Computed values

At the RPBE level, Cr at an interstitial site (Cr$_\text{i}$) in cobalt disilicide (CoSi$_{2}$) (Fm$\bar{3}$m) (remark: not checked against measurements) shows an E$_{f}$ − E$_{f}$,min for Cr sites, Co-rich limit bounded by zero native defect formation energy of 0.00 eV, an E$_{f}$ − E$_{f}$,min for Cr sites, Si-rich limit bounded by zero native defect formation energy of 0.00 eV and a formation energy relative to the most stable Cr site, at the midpoint of the chemical potential range of 0.00 eV.